First-principles data

Within RPBE//rev-vdW-DF2, the reaction CH3C* → CH3* + C* on Al/Cu-terminated η2-CuAl(001) (axes b < c < a) is found to have an activation energy (E_a) relative to the adsorbed reactant state of 1.88 eV.
Within DFT (r2SCAN), interstitial Br in cubic BAs (F-43m) (in the lowest form on its migration path) (remark: not checked against measurements) is found to have a lowest principal value of the elastic dipole tensor for q = +1, E_F = E_VBM (positive = expansive) of 11.2 eV, a second-largest principal value of the elastic dipole tensor P_ij at q = +1 with the Fermi level at the valence band edge (positive sign for expansion) of 15.9 eV and a largest elastic dipole eigenvalue at charge +1, Fermi energy at the valence-band maximum (positive if the lattice expands) of 51.6 eV.
The complex formed by N-site As and N-site As in wurtzite gallium nitride (net spin 1 μB at charge +1 and 0 μB at charge 0) was studied in DFT (r2SCAN) (remark: this method missed its lab check), where its donor level (1+/0) above E_v equals 0.78 eV and its donor level (1+/0) below E_c equals 1.59 eV.
CH3OH* dissociation to CH3O* + H* on PF3/Ru(0001) with 2.9 PF3 species/nm² (1.02 nm² cell) was studied in optB88-vdW//rev-vdW-DF2 (remark: the same calculation in rev-vdW-DF2 missed its lab check on clean surfaces' barriers; any barrier to entering the layer is left out), where its transition-state energy relative to the gas-phase reactant equals -0.02 eV.
bond scission SiH2Cl2* → SiHCl2* + H* on Ru/Si-terminated CsCl-structure RuSi(110) bearing 16.5 Ru per nm² (0.97 nm² cell) was studied in RPBE//rev-vdW-DF2 (remark: the program warned about an electronic state; an adsorbed state may be short-lived; it may split as it lands; the surface itself rearranges; no saddle was found on the path; further bonds break past the saddle; the reactant is unbound in this method, so this means little; the top lies below the separated reactants or products), where its forward barrier on the proposed reaction coordinate, measured from the adsorbed reactant equals -0.17 eV.
Within LAK with a full core hole on r2SCAN geometries, an O atom (neighbours In at 2.01 Å (which has 5 O), In at 2.09 Å (6 O), In at 2.11 Å (6 O)) in low-density a-InGaZnO4 model with ρ = 4.75 g·cm⁻³ (defect-free, quenched sample 6, 1 eV broadening, energy scale calibrated to ZnO's measured peak) (remark: such values missed their lab check; a learned potential made the glass) is found to have a leading-edge position of the O K-edge XAS at σ_abs = 0.25 Mb of 531.49 eV, an O K-edge XAS centroid (528–548 eV) of 538.12 eV, a location of the 1st of 2 maxima in the O K-edge absorption cross-section of 533.6 eV and an energy of the 2nd of 2 maxima in the oxygen K-edge X-ray absorption spectrum of 537.8 eV.
Within rev-vdW-DF2, the band of the bend of OH bonded to two Hf (mixed with the antisymmetric Hf-O stretch of OH bonded to two Hf; the 5th highest in wavenumber of 6 such; 3 modes per cell) at the reacting site before the step O-H* + O-HfCl3* → (O)2HfCl2* + HCl (earlier: HfCl4 binds at O-H and loses Cl as HCl) on OH-terminated amorphous HfO2 (6.7 OH nm⁻²) (1.2 nm² cell) (remark: not checked against measurements; one small patch, and a learned potential made the glass) is found to have an infrared intensity I_⊥ (per cell, field perpendicular to the surface plane) of 62 km/mol.
The recoil ejection of Si(CH3)3 from the surface of amorphous SiO2 with 2.1 OSiMe3/nm² and 2.1 OH/nm² (kick along the outward normal to the group Si(CH3)3 as a whole, which has 1 Si-O bond to the surface and whose Si lies 2.09 Å below the highest atom, 1.45 nm² cell at 0 K, one trajectory after a recoil of 11.59 eV) was studied in r2SCAN molecular dynamics (remark: a learned potential made the glass), where its normal kinetic energy of Si(CH3)3 at 10.3 fs equals 9.85 eV, its normal kinetic energy of Si(CH3)3 at 20.8 fs equals 7.76 eV, its normal kinetic energy of Si(CH3)3 at 31.3 fs equals 6.09 eV, its normal kinetic energy of Si(CH3)3 at 44.8 fs equals 4.48 eV, its normal kinetic energy of Si(CH3)3 at 61.3 fs equals 3.02 eV and its normal kinetic energy of Si(CH3)3 at 80.8 fs equals 1.98 eV.